DFT results

r2SCAN meta-GGA predicts that ZrTa$_{3}$N$_{6}$ [#11] has a mean Zr Bader volume of 10.6 Å³, a mean Ta Bader volume of 9.8 Å³ and a mean N Bader volume of 11.6 Å³.